Crystal	Symmetry	System	Theory	Volume [Å³/atom]
tetragonal ordered Ti2CoAl2.5Ga0.5	I4/mmm	-	r²SCAN	14
rhombohedral LiScAlBiO6	R3	uniaxial strain ε = +1.5% along [1-100]	PET-OMat-S (machine-learned potential)	11